First-principles data

We ran PBEsol on a substitutional O impurity in diamond cubic Si (space group Fd-3m) (uncharged defect, oxygen relaxed away from the ideal site, effectively an interstitial with an adjacent vacancy) (remark: from a small supercell, whose images affect the defect strongly) and found that its on-site force constant of O along the softest direction is 2.1 eV/Å², its O self-force constant in the principal direction of intermediate stiffness is 4.2 eV/Å² and its on-site force constant of O along the stiffest direction is 31.9 eV/Å². We ran HSE06 on interstitial O in zinc-blende AlAs (space group F-43m) (charge -2) and found that its on-site IFC of O (isotropic) is 10.2 eV/Å². When O incorporated on the N sublattice in wurtzite AlN (charge state -1, O relaxed off-center) is calculated with r2SCAN, the on-site force constant of O along the softest direction is 6.6 eV/Å², the O self-force constant in the principal direction of intermediate stiffness is 18.5 eV/Å² and the on-site force constant of O along the stiffest direction is 29.9 eV/Å². We ran PBEsol on O on C's site in C (space group Fd-3m) (neutral, 2 unpaired electrons) (remark: from a small supercell, whose images affect the defect strongly) and found that its on-site force constant of O along the softest direction is 14.7 eV/Å², its O self-force constant in the principal direction of intermediate stiffness is 29.7 eV/Å² and its on-site force constant of O along the stiffest direction is 38.1 eV/Å². We ran r2SCAN on O on C's site in 4H-SiC (space group P63mc) (4H polytype, hexagonal (h) C site, charge +2) and found that its on-site force constant of O along the softest direction is 8.2 eV/Å², its O self-force constant in the principal direction of intermediate stiffness is 8.5 eV/Å² and its on-site force constant of O along the stiffest direction is 8.5 eV/Å². When O incorporated on the As sublattice in ZB GaAs (in the q = +1 charge state) is calculated with HSE06, the on-site force constant of O along the softest direction is 4.1 eV/Å², the O self-force constant in the principal direction of intermediate stiffness is 10.3 eV/Å² and the on-site force constant of O along the stiffest direction is 10.3 eV/Å². When the O interstitial in BN (space group F-43m) (neutral charge state) is calculated with r2SCAN, the on-site force constant of O along the softest direction is 13.8 eV/Å², the O self-force constant in the principal direction of intermediate stiffness is 43.2 eV/Å² and the on-site force constant of O along the stiffest direction is 76.0 eV/Å².